{"formula": "a-InGaZnO₄ obtained at a quenching rate of 3 K ps⁻¹", "case": "O atom (bonded to 2 Ga and 2 Zn; 3.76 Å from the defect) at interstitial H (charge +1; as a hydroxyl; nearest metals Ga at 2.2 Å, Zn at 2.4 Å, Zn at 2.4 Å, Zn at 2.5 Å and In at 2.7 Å)", "xc": "r2SCAN meta-GGA", "remark": "such values missed their lab check; a learned potential made the glass", "C_Q (e²qQ/h) of ¹⁷O [MHz]": 3.91, "η (EFG)": 0.72}
{"formula": "amorphous In-Ga-Zn oxide (In:Ga:Zn = 3:1:1)", "case": "Ga atom (bonded to 4 O at 1.82 to 1.89 Å), defect-free, quenched sample 7", "xc": "LAK on r²SCAN geometries", "remark": "such values missed their lab check; a learned potential made the glass; the sign means little, as η is near 1", "nuclear quadrupole coupling constant C_Q of ⁷¹Ga [MHz]": -13.9}
{"formula": "an extra N atom in amorphous TaC", "case": "mean over cells, no tunneling", "xc": "r²SCAN + harmonic transition-state theory", "remark": "not checked against measurements; the glass itself settled at a site, which makes this unsure; a cell of the glass isn't fully settled; the settled glass's own saddles weren't calculated, which makes the barrier unsure; a most stable site has a host atom moved to another place, and a lower one may have been missed; the chain of hops may not join up in DFT; a site's energy may be too low, if the glass itself settled; an unconverged hop may be higher; for H in metallic glasses such barriers are mostly above the measured ones; a learned potential made the glass; may be off by several orders of magnitude", "decadic logarithm of the 25 °C diffusion constant in m²/s": -71.6, "decadic logarithm of the 100 °C diffusion constant in m²/s": -58.6, "decadic logarithm of the 400 °C diffusion constant in m²/s": -35.5}
{"formula": "m-zirconia", "case": "Al–Sc complex (Al_Zr–Sc_Zr), charge -1, spin 1/2, about C1 symmetry, nucleus: O with 1 Al at 1.86 Å and 2 Zr at 2.04 to 2.16 Å, 2.66 Å from the atom with the most spin", "xc": "DD-PBE0 on HSE06 geometries", "remark": "this charge is never the stable one", "Fermi contact hyperfine coupling a_iso of ¹⁷O [MHz]": -6.49, "electron–nuclear dipolar coupling constant T for ¹⁷O (A∥ = A_iso + 2T) [MHz]": -6.00, "electric quadrupole interaction constant eQV_zz/h of O-17 [MHz]": -0.97, "net unpaired spin inside the atomic Voronoi polyhedron [electrons]": 0.033}
{"formula": "Se impurity at the Σ9 (114)[1-10] symmetric tilt grain boundary in body-centered cubic Mo", "case": "ground-state interstitial site, Γ = 1/0.84 atoms/nm²", "xc": "r2SCAN meta-GGA", "remark": "this method missed its lab check", "solute segregation energy, referenced to a substitutional site in bulk Mo (negative values favour segregation) [eV]": -1.68}
{"formula": "reaction TiCp2* → Ti(Cp)* + (Cp)* on Si/Ti-terminated Ti5Si3(0001)", "xc": "rev-vdW-DF2", "remark": "this method puts whole depositions too far uphill; the program warned about an electronic state", "reaction energy for separately adsorbed reactants and products [eV]": -0.21}
{"formula": "wurtzite GaN", "sg": "P63mc", "case": "Mn on Ga's site next to P on N's site, in its lowest form at each charge", "xc": "HSE06 hybrid DFT", "remark": "not checked against measurements", "formation energy change ΔE_form of the defect in charge state 0 for a -1.5% hydrostatic change in cell volume [meV]": 270, "formation energy change ΔE_form of the defect in charge state 0 for a +1.5% hydrostatic change in cell volume [meV]": -264, "change in defect formation energy at -2% biaxial strain in the (001) plane for charge state 0 [meV]": 773, "change in defect formation energy at +2% biaxial strain in the (001) plane for charge state 0 [meV]": -753, "E_form(ε = -1%) − E_form(ε = 0), uniaxial σ ∥ [100], q = 0, lowest-energy orientation [meV]": 127, "E_form(ε = +1%) − E_form(ε = 0), uniaxial σ ∥ [100], q = 0, lowest-energy orientation [meV]": -132}
{"formula": "slab model of the tetragonal ZrO₂ (101) surface (P42/nmc, free-standing, 6 cation layers)", "case": "Miller indices based on a 3.6 × 3.6 × 5.2 Å unit cell, unpassivated, 1 Ca_Zr + 1 V_O per 45 Å² cell, Ca in the first subsurface cation layer", "xc": "one-shot HSE06 on r²SCAN+rVV10 orbitals and geometries", "remark": "not checked against measurements; the k-mesh can miss a band edge", "dopant-side surface ionization potential [eV]": 7.02, "far-side ionization potential (IP) [eV]": 7.89, "electron affinity (E_vac − E_C), near-dopant face [eV]": 1.54, "surface electron affinity on the side of the slab furthest from the dopant atoms [eV]": 2.40, "calculated band gap (counting any surface states) [eV]": 5.48}
{"formula": "a-SiOCN containing 11 at.% H (Si₄₀O₄₀N₁₈C₁₀H₁₄ cell)", "case": "reaction Si-C + H2S → Si-SH + H-C of one molecule with one Si-C bond, d(Si–C) = 1.98 Å, bond selected for a low-lying TS and product, attacked Si bonded to 2 O + 1 N + 1 C, leaving C bonded to 2 H + 2 Si, angles 97°, 109°, 140° to the bond", "xc": "PBE0-D3(BJ) on r²SCAN+rVV10 geometries", "remark": "barely checked against measurements; the glass is a bond-switching model; probably about 0.2 eV too low, to judge by coupled cluster on molecules", "activation energy E_a from the lowest-energy pre-reaction state at the bond [eV]": 1.09}
{"formula": "HZO (HfZrO₄)", "sg": "Pc", "case": "C–W complex (C_O–W_Hf), polar orthorhombic phase, Hf and Zr in alternate (001) planes, charge -1, spin 1/2, on the O site with 1 Hf and 2 Zr at a mean 2.11 Å, about C1 symmetry, nucleus: Zr with 6 O at 2.10 to 2.28 Å and 1 C at 2.15 Å, 3.53 Å from the atom with the most spin", "xc": "r²SCAN on HSE06 geometries", "remark": "hardly checked against measurements for such a metal; the isotropic part is numerically unsure by about 3 MHz; the isotropic part lacks core polarization; in a test radical the isotropic part was over 25% off the all-electron value", "⁹¹Zr Fermi contact term A_iso [MHz]": 7.16}
{"formula": "ferroelectric LiNbO3", "sg": "R3c", "case": "Sc on Li's site", "xc": "DD-RSH-CAM", "Sc–O nearest-neighbour bond length for charge +2 [Å]": 2.06, "distance of the Sc atom from the lattice site, charge +2 [Å]": 0.00, "Sc–O nearest-neighbour bond length for charge +1 [Å]": 2.05, "distance of the Sc atom from the lattice site, charge +1 [Å]": 0.03}
{"formula": "Al₈SbAs₇", "sg": "F-43m", "case": "Si on the Al site (Si_Al), ordered alloy, 16e, local environment 3As+1Sb, average bond 2.49 Å", "xc": "HSE06 + a hydrogenic model with r²SCAN's band mass", "remark": "this method missed its lab check", "(+1/0) defect level above the top of the valence band [eV]": 1.63, "donor ionization energy (+1/0) [eV]": 0.03}